First-principles data

When RbSbO$_3$ (P6$_3$22) is calculated with r²SCAN+rVV10, the density is 5.19 g/cm³, the energy above competing phases is 11 meV/atom and the cohesive energy is 4.23 eV/atom. When LuCo$_2$Si$_2$ (I4/mmm) is calculated with r²SCAN, the density is 8.33 g/cm³, the energy above competing phases is -88 meV/atom, the cohesive energy is 5.35 eV/atom and the states at Fermi level is 0.39 per eV per atom. We ran r²SCAN+rVV10 on Cu$_3$Sn$_2$Si$_3$P$_6$ (I$\bar{4}$3m) and found that its density is 4.66 g/cm³, its energy above competing phases is 61 meV/atom and its cohesive energy is 4.08 eV/atom. We ran r²SCAN+rVV10 on Ca$_5$N$_3$ (C2/m) and found that its density is 2.40 g/cm³, its energy above competing phases is 56 meV/atom, its cohesive energy is 4.10 eV/atom and its states at Fermi level is 0.17 per eV per atom. We ran r²SCAN on K$_2$BiPaO$_6$ (P4/mmm) and found that its density is 6.53 g/cm³, its energy above competing phases is 41 meV/atom, its cohesive energy is 5.03 eV/atom and its states at Fermi level is 0.04 per eV per atom. When olivine-type NaErGeO$_4$ is calculated with HSE06, the density is 5.70 g/cm³ and the energy above competing phases is -36 meV/atom. We ran r²SCAN on Ta$_2$MoS$_6$ (P6$_3$/mcm) and found that its density is 6.03 g/cm³, its energy above competing phases is 17 meV/atom, its cohesive energy is 5.47 eV/atom and its states at Fermi level is 0.42 per eV per atom. We ran GGA-PBEsol on RbNa$_9$Pt$_{14}$Cu$_5$Au (C2/m) and found that its density is 11.44 g/cm³, its energy above competing phases is 44 meV/atom and its states at Fermi level is 0.41 per eV per atom. We ran r²SCAN on NaTcO$_3$ (Pnma) and found that its density is 5.11 g/cm³, its energy above competing phases is -5 meV/atom, its cohesive energy is 4.95 eV/atom and its states at Fermi level is 0.31 per eV per atom. We ran r²SCAN on ScZrC$_2$ (R$\bar{3}$m) and found that its density is 5.13 g/cm³, its energy above competing phases is 138 meV/atom, its cohesive energy is 6.90 eV/atom and its states at Fermi level is 0.48 per eV per atom. We ran r²SCAN on Cs$_3$ErAs$_2$ (Ia$\bar{3}$) and found that its density is 5.11 g/cm³ and its energy above competing phases is 109 meV/atom. When Sr5Sn2P6 (Pbam) is calculated with r²SCAN, the density is 4.05 g/cm³, the energy above competing phases is 0 meV/atom and the cohesive energy is 3.79 eV/atom. We ran r²SCAN on Sr$_4$Bi$_6$O$_{19}$ (I23) and found that its density is 6.91 g/cm³, its energy above competing phases is 66 meV/atom and its cohesive energy is 4.17 eV/atom. We ran r²SCAN on La$_2$BC (P2$_1$/m) and found that its density is 5.19 g/cm³, its energy above competing phases is 34 meV/atom, its cohesive energy is 5.79 eV/atom and its states at Fermi level is 0.59 per eV per atom. When HfTi$_2$HgC$_2$Bi (R3m) is calculated with r²SCAN, the density is 10.25 g/cm³, the energy above competing phases is 38 meV/atom, the cohesive energy is 5.50 eV/atom and the states at Fermi level is 0.49 per eV per atom. We ran r²SCAN+rVV10 on KLiY$_2$Ge$_2$S$_6$ (P$\bar{1}$) and found that its density is 3.21 g/cm³, its energy above competing phases is 95 meV/atom and its cohesive energy is 4.63 eV/atom. When Mo17S36Tc (Amm2, #38) is calculated with HSE06+D3, the density is 5.33 g/cm³. When MnTiV$_4$O$_{14}$ (P$\bar{3}$) is calculated with r²SCAN+U, the density is 2.78 g/cm³ and the energy above competing phases is 8 meV/atom. When Bi$_2$HgO$_4$ (P2$_1$/c) is calculated with r²SCAN+rVV10, the density is 9.38 g/cm³, the energy above competing phases is 37 meV/atom and the cohesive energy is 3.51 eV/atom. Experiment gives In2Si2O7 (C2/m) a density of 5.112 g/cm³. We ran r²SCAN on indium pyrosilicate (In$_2$Si$_2$O$_7$) (P2$_1$/c) and found that its density is 5.06 g/cm³, its energy above competing phases is -21 meV/atom and its cohesive energy is 5.60 eV/atom. We ran r²SCAN+rVV10 on WSiO$_5$ (C2/c) and found that its density is 5.66 g/cm³, its energy above competing phases is 59 meV/atom and its cohesive energy is 6.51 eV/atom. As measured, DyTiFe11 (ThMn12 type, I4/mmm) has a density of 7.8598 g/cm³ (theoretical density from lattice constants). When ThMn12-type DyTiFe$_{11}$ (Imm2) is calculated with r²SCAN, the density is 7.86 g/cm³, the energy above competing phases is 24 meV/atom and the states at Fermi level is 0.61 per eV per atom. We ran r²SCANh on AuGa$_{15}$As$_{15}$I (Cm) and found that its density is 5.55 g/cm³. When Ca6Si3O11(OH)2 (P-1) is measured, the density is 2.98 g/cm³ (dellaite). We ran r²SCAN on Ca$_6$Si$_3$O$_{11}$(OH)$_2$ (P$\bar{1}$) and found that its density is 2.99 g/cm³, its energy above competing phases is -1 meV/atom and its cohesive energy is 5.89 eV/atom.